(110) face of GaAs with no adsorbed species, recoil ejection of As from the surface, kick 50° from the outward normal at a random open azimuth to the As atom, which has 3 As-Ga bonds to the surface and is outermost, 1.35 nm² cell at 0 K, one trajectory after a recoil of 10.06 eV / r2SCAN molecular dynamics / greatest force pulling the As back: 2.16 eV/Å / rise of the As at the greatest force: 1.32 Å / angle of its flight from the normal (as the As comes clear): 60 degrees / kinetic energy of its lateral motion (as the As comes clear): 1.97 eV / kinetic energy of the slab (as the As comes clear): 1.24 eV / largest displacement in the slab (as the As comes clear): 1.78 Å